Calculated properties

Calculations on GaRhRuTa [F-43m] (lattice parameters set to ZrRuRhGa values) with PET-OMat-S (machine-learned potential) yield a frequency of the lowest Γ-point optical mode (negative values denote imaginary frequencies) of 120.4 cm-1.

With LDA, we obtain for AuPt [R-3m] a frequency of the lowest Γ-point optical mode (negative values denote imaginary frequencies) of 69.84 cm-1.